First-principles data

GGA-PBEsol run on Cr-Ru compound Cr8Ru5 in R-3m, (10-11) face, 7.9 Å film finished: DOS within ~0.2 eV of EF = 1.221 states/eV per atom
PET-OMAD-S (machine-learned potential) run on sodium niobium selenide (Na3NbSe4) in I-43m, (001) face, 18.4 Å film finished: surface energy = 0.21 J m⁻²
rVV10 run on lithium sulfide (Li2S) in Pnma, (010) face, 3.8 Å film finished: conduction band minimum below the vacuum level = 1.98 eV
HISS run on chromium nickel phosphide (CrNiP) in P-62m, As-for-P substitution (As_P) (9-fold site), 1 in 9 finished: M_tot per cell = 28.06 Bohr magnetons, largest single-site spin moment (m_max) = 3.535 Bohr magnetons